Simulation summary

compound  space group  case  method  remark  result
YSn₃N₄  P6₃/mmc  -  BEEF-vdW  -  formation energy 0.00 eV per atom
KCdFBrCl  Pm  Pm order with 43% unlike pairs  PET-MAD-S 1.6 (machine-learned potential)  -  energy relative to the Pm order with 57% unlike pairs 1.894 meV/atom
ScO2  C2/m  -1.2% biaxial strain in the (001) plane  r2SCAN+D3(BJ)  -  mean electron effective mass 1.50 electron masses
Y₂NiZn  P2₁/m  uniaxial strain ∥ [001]: +1.6%, transverse dimensions constant  DFT (PBEsol)  -  density of states within about 0.2 eV of the Fermi level 0.867 states/eV per atom; energy relative to the unstrained cell 1.020 meV/atom; uniaxial stress, positive in tension 1.127 GPa
Ir7Sn  Fm-3m  -  DFT (PBEsol)  doubtful: the average over energy may be far from the value at the Fermi level itself, and can even change the other way  density of states within about 0.2 eV of the Fermi level 0.801 states/eV per atom
Mn₃Sn₂Se₂  R3̄m  -  SevenNet-l3i5 (machine-learned potential)  -  elastic constant C44 14.75 GPa; Poisson's ratio (Hill average) 0.370; longitudinal speed of sound in a polycrystal 4.450 km/s; transverse speed of sound in a polycrystal 2.018 km/s; elastic Debye temperature 258.4 K
Ir₂CoNiAl₄  P4mm  -  LDA (VWN)  -  density of states within about 0.2 eV of the Fermi level 0.431 states/eV per atom; spin polarisation near the Fermi level 5.53 %; largest spin moment on one atom 0.326 μB
wolframite-type GaTaO₄  -  (010) in-plane biaxial strain of -2%  DFT (PBEsol)  -  volume 10.4 Å³ per atom